Task: estimate the r2SCAN+rVV10 result for C14H18BrClN2 in No. 2.
Answer: energy of formation -0.06 eV/atom

Q: What does r2SCAN meta-GGA give for lithium gadolinium rhodium oxide (LiGd2RhO6) in No. 14?
A: The volume is 11.4 Å³/atom.